Simulation summary

At the r2SCAN level, a Zn atom (bonded to 4 O; to 5 O without the defect; 2.61 Å from the defect) at an O vacancy holding one H (charge -1; as H on metal; the missing O was bonded to 2 In and 2 Zn; nearest metals In at 1.5 Å, In at 2.1 Å, Zn at 2.5 Å, Zn at 2.6 Å and Ga at 3.9 Å) in amorphous InGaZnO4 of low density (5.24 g/cm³) (remark: not checked against measurements; a learned potential made the glass; metals trap two of the electrons, and in HSE06 such forms are almost never as stable as charge +1; without the cell's charged background, about 0.2 eV higher per unit of positive charge; with the core hole its sign may differ) shows an initial-state contribution to the Zn 1s binding energy shift from the average over Zn atoms in the defect-free film of 0.48 eV and an initial-state ΔBE(Zn 1s) vs. the same atom without the defect of 0.06 eV.